r2SCAN+rVV10 predicts that SiH3(NMe2) adsorbed on hydroxylated monoclinic HfO2(001), with 7.6 bridging OH per nm² (adsorbed as the whole molecule, 0.95 per square nanometre) (remark: partly dissociated, with a bond stretched by over 18%) has a d_min(N_ads-Hf_surf) of 2.32 Å, a d_min(Si_ads-O_surf) of 1.73 Å, a largest adsorption-induced change in Si-N bond length of 0.311 Å, a largest adsorption-induced change in Si-H bond length of 0.070 Å and a largest adsorption-induced change in C-N bond length of 0.028 Å.